Calculated properties

## TaVWCrAgAl (space group P4/nmm)
DFT (r2SCAN) results
site magnetic moment (max.): 2.12 μ_B
magnetization: 0.00 T
magnitude of the spin polarisation of the Fermi-level density of states: 0.00 %
E(lowest non-FM order) − E(FM): -143 meV per magnetic atom